When LiH2AlCO5 [Imma] is calculated with DFT (LDA), the volume per atom is 8.7 A^3/atom.